First-principles data

Q: What does r²SCAN ΔSCF give for B-site C (CB) in c-boron nitride (charge +1, atom: B with 4 N at 1.55 to 1.60 Å, 2.6 Å from the defect) (remark: such values missed their lab check, which had only other elements)?
A: The B 1s binding energy shift with respect to the pristine bulk is 0.80 eV, the initial-state component of the boron 1s XPS chemical shift, referenced to the defect-free host is 0.80 eV and the final-state term of the B 1s CLS (referenced to the defect-free bulk) is 0.00 eV.